We ran PBEsol on r2SCAN geometries on the recoil ejection of Ti from the surface of bare TiN(100) slab (PKA: Ti with 5 Ti–N bonds to the surface, depth from topmost atom: 0.16 Å, direction: outward normal, cell: 0.71 nm², temperature: 0 K) (remark: not checked against measurements; the free atom's calculated spin isn't the real one's) and found that its frozen-atom removal energy (to take neutral Ti far away with every atom frozen) is 10.83 eV.
We ran ωB97X-D3(BJ) on gaseous BCpCl2⁺ (doublet, cation of: dichloro(cyclopentadienyl)borane) and found that its Hirshfeld charge on the B atom is 0.19 e, its Hirshfeld charge on the cyclopentadienyl ligand is 0.78 e, its Hirshfeld charge on each Cl atom is 0.01 e, its Hirshfeld spin population on the B atom is 0.01, its Hirshfeld spin population on the cyclopentadienyl ligand is 0.98 and its Hirshfeld spin population on each Cl atom is 0.01.
We ran rev-vdW-DF2//r2SCAN+rVV10 on the reaction EtSH → SEt* + H* (dissociative adsorption) on bare Mo(110) (1.12 nm² cell) (remark: not checked against measurements) and found that its adsorption energy before reaction (negative if bound) is -1.73 eV and its reaction energy (from the separated reactants to the product) is -3.34 eV.
We ran PBE0-D3(BJ) on gaseous HfBr4 and found that its dipole moment is 0.00 D, its HOMO energy is -8.84 eV, its theoretical HOMO-LUMO gap is 6.58 eV, its zero-point energy is 8.3 kJ/mol, its standard entropy at 298 K is 402 J/(mol K) and its harmonic wavenumber of the strongest infrared band is 275 cm-1.
We ran DFT-HSE06 on a substitutional Cu impurity at the Hf site (CuHf) in monoclinic hafnium oxide (net magnetization 2 μB (q = +1), 1 μB (q = 0)) (remark: the same atoms are lower as another defect; the spin is unsure; from an extrapolated curve; such values missed their lab check) and found that its relaxation energy (charge +1, from the geometry of charge 0) is 0.86 eV and its Huang Rhys factor (charge +1, from the geometry of charge 0) is 28.
When a N antisite on the Al site (NAl) in wurtzite aluminum nitride (charge +1, spin 1/2, about Cs symmetry, nucleus: N with 3 N at 1.44 to 1.45 Å, part of the defect and with the most spin) is calculated with r2SCAN on HSE06 geometries (remark: in a test radical the isotropic part was over 25% off the all-electron value), the isotropic ¹⁴N hyperfine coupling a is 107 MHz and the axial ¹⁴N hyperfine coupling b (A∥ = a + 2b) is 33.3 MHz.
When the gas-phase dissociation Ga(NH3) → Ga + NH3 is calculated with r2SCAN-D4//ωB97X-D3(BJ) (remark: not checked against measurements), the bond dissociation energy at 0 K is 0.43 eV.
When the interstitial-type Frank partial dislocation in boron phosphide (#216) (Burgers vector 1/3⟨111⟩, line along ⟨110⟩, fault plane (111), core structure: 5/7 ring, with every atom fourfold, dipole array with cores 16 Å apart) is calculated with DFT-r2SCAN (remark: not checked against measurements; the cell has little or no gap, so it may not be converged), the shortest B-P bond (at the P core) is 1.86 Å, the longest B-P bond (at the P core) is 2.24 Å, the shortest P-P bond (at the P core) is 2.14 Å and the longest P-P bond (at the P core) is 2.35 Å.
We ran ωB97M-V/SMD//B3LYP-D4 on the cleavage of the Ge–O bond by H$_2$SO$_4$ in water for the Ge(OH)$_3$-OGe(OH)$_3$ cluster model of GeO$_2$ (reactants plus 3 explicit H2O, preformed etchant complex conc. 1 M, associative mechanism) (remark: this method missed its lab check; in ωB97M-V/SMD it lies below a neighboring minimum, so is no barrier from that side) and found that its Gibbs energy of the second transition state relative to the separated reactants (H transfer, 25 °C) is 27.9 kJ/mol, its Gibbs energy of the third transition state relative to the separated reactants (H transfer, 25 °C) is 30.6 kJ/mol and its Gibbs energy of the fourth transition state relative to the separated reactants (Ge-O breaks, 25 °C) is 28.7 kJ/mol.
We ran DFT-r2SCAN on the Ga self-interstitial (Ga$_\text{i}$) in zinc-blende gallium arsenide (charge +1, atom: Ga with 4 Ga at 2.64 Å and 6 As at 2.88 Å, part of the defect) and found that its Bader charge of Ga (ground state) is 0.32 e and its change in the Bader charge of Ga (from the perfect crystal) is -0.35 e.
We ran PBEsol on rescaled r2SCAN geometries on O trapped at a vacancy of Ta in TaN (P-6m2) (O next to 2 Ta and 4 N, including the vacancy's formation, O taken from O2 gas, removed Ta referred to the pure element) (remark: not checked against measurements) and found that its solution energy (without zero-point energy) is 2.82 eV and its solution energy (with zero-point energy from r2SCAN) is 2.88 eV.
We ran r2SCAN+rVV10//rev-vdW-DF2 on the reaction CH3CH(CH)CH3* → CH3CH(C)CH3* + H* on Al/Ni-terminated NiAl(110) (remark: the same calculation in rev-vdW-DF2 missed its lab check) and found that its activation barrier from the adsorbed reactant is 0.30 eV.
We ran harmonic transition-state theory on RPBE//rev-vdW-DF2 on the reaction Al(CH$_3$)$_2$Cl* + CuCl* → Al(CH$_3$)$_2$Cl$_2$* + Cu* on the Al-terminated θ-CuAl$_2$(001) surface (remark: the surface itself rearranges; further bonds break past the saddle) and found that its log10 of the backward rate constant in s⁻¹ (300 °C, per site at unit coverages) is 7.8.
When gaseous Mo(MeCp)(CO)2(NO) is calculated with ωB97M-V//PBE0-D3(BJ), the ground-state spin multiplicity is 1.
We ran TASK on r2SCAN geometries on B-doped SiGe (F-43m, 6.25% of Si sites substituted, 1.5×10²¹ cm⁻³) (ordered alloy, neutral dopants in a periodic supercell, undoped r2SCAN lattice parameters, without SOC) (remark: not checked against measurements) and found that its number of free holes per dopant is 1.
When I in place of one Pd atom in the top plane of the Pd(100) surface (I relaxes off the site) is calculated with rev-vdW-DF2 (remark: this method missed its lab check on pure metals), the substitution energy (I taken from gaseous HI minus ½ H2, Pd returned to solid Pd) is -1.91 eV and the segregation energy (from the like site 3.9 Å deep, negative if this site is favored) is -2.01 eV.
When the aqueous cleavage of the Si-F bond of Si(OSiH3)3-F (a cluster model of fluorinated SiO2) by water (3 additional explicit water molecules, pure water, associative mechanism) is calculated with DLPNO-CCSD(T)/CBS//B3LYP-D4 plus ωB97M-V/SMD solvation (remark: this method missed its lab check), the Gibbs energy of the fourth transition state relative to the separated reactants (Si-F breaks and 2 H transfers, 25 °C) is 85.2 kJ/mol and the Gibbs energy of the product complex relative to the separated reactants (25 °C) is 44.1 kJ/mol.
We ran DFT-r2SCAN on a complex of a Si antisite on the N site and a substitutional Ge impurity at the Si site (SiN–GeSi) in β-silicon nitride (charge +3, Cs symmetry, atom: the defect's Si, with 4 N and 1 Si as neighbours) and found that its on-site force constant (stiffest axis, with all other atoms held) is 52.3 eV/Å², its on-site force constant (middle axis, with all other atoms held) is 32.1 eV/Å² and its on-site force constant (softest axis, with all other atoms held) is 24.3 eV/Å².
We ran r2SCAN+rVV10 on tetragonal (P42/nmc) HfO$_2$ co-doped with 3.12 at.% Al and 3.12 at.% Ta (cation basis) (zero pressure, one Hf$_{30}$AlTaO$_{64}$ SQS) (remark: the tetragonal cell is distorted, and is tetragonal only on average) and found that its effective coordination number of O is 3.1 and its mean bond length of O is 2.104 Å.
We ran ωB97M-V//ωB97X-D3(BJ) on the gas-phase dissociative ionization e⁻ + HfCl3(OAc) → HfCl2(OAc) + Cl⁺ + 2 e⁻ (remark: not checked against measurements) and found that its thermochemical threshold energy at 0 K is 18.19 eV.
We ran DD-r2SCAN on a substitutional Pt impurity (PtSi) in diamond cubic silicon (#227) (net magnetization 0 μB (q = 0), 1 μB (q = -1)) (remark: the spin is unsure; such values missed their lab check) and found that its emission width at 0 K (electron capture at charge 0) is 0.11 eV.
We ran RPBE on the Ir vacancy defect on the MnP-type IrSi(010) surface terminated by both Ir and Si atoms (non-reconstructed surface) (remark: not checked against measurements; the perfect crystal would probably distort at 0 K; this ideal face wouldn't be stable in equilibrium; the crystal distorts easily, so it may depend on the cell; may not be converged with the cell's size) and found that its effective formation energy (against the bulk, stoichiometric crystal at 300 °C) is 0.70 eV.
We ran HSE06-D3(BJ)//r2SCAN+rVV10 on the reaction SiH3* + H* → SiH2* + H2(g) (elimination from an adsorbed fragment; the group's H leaves with the other site's H) at two bonded surface atoms (Ge-SiH3 and Ge-H) on hydrogen-passivated germanium (110) surface outside the reaction site (cell cross-section 1.36 nm² parallel to the surface) (remark: not checked against measurements) and found that its reaction energy (to the separated products, at the best site found) is 1.66 eV.
We ran B3LYP-D4/C-PCM on the first transition state in the aqueous oxidation of the Ga-As bond of Ga(OH)2(H2O)-AsH2 (a cluster model of GaAs) by H2O2 (1 further explicit water, etchant at 1 mol/L, multistep oxidation; at this point: As-O forms, O-O breaks and 2 H transfers) and found that its Ga-As distance (bond to the leaving group) is 2.429 Å and its magnitude of the imaginary frequency is 558 cm-1.